{"compound": "silanol-terminated SiO₂ (α-cristobalite, (101) face) with 4.9 single ≡Si–OH sites per nm²", "system": "adsorbed product of the step O-Hf(OMe)3* + H2S → O-Hf(OMe)2(SH)* + MeOH (earlier: Hf(OMe)4 monomer binds at O-H and loses OMe as MeOH), surface coverage 0.61 nm⁻²", "method": "r²SCAN on r²SCAN+rVV10 geometries", "remark": "the product may have lower forms", "E_vac(with adsorbate) − E_vac(without adsorbate) [eV]": -0.28}